TASK gives Si on As's site with added H near the interface of Al2O3 on As-terminated In0.5Ga0.5As(001) (3.8 Å into the In0.5Ga0.5As from interface 1, the upper As-terminated (001) face of In0.5Ga0.5As against Al2O3) (remark: one site in one model; a metastable level in HSE06; the passivant doesn't stay bonded at the defect; its depth differs with its charge; the same calculation in HSE06 missed its lab check) a -1/-2 trap level above the In0.5Ga0.5As valence band edge of 0.56 eV.